## 22.4 O/nm² adsorbed on the initially bare 4H-SiC (112̄0) surface, periodic surface cell, 1.07 nm² in area
r2SCAN+rVV10 results
remark: a lower structure may exist; a rebuilt layer, which a real surface needn't reach; from a provisional projection
mean O-Si ICOHP (added O bonded to 2 Si): -8.66 eV
mean O-Si bond order ICOBI (added O bonded to 2 Si): 0.74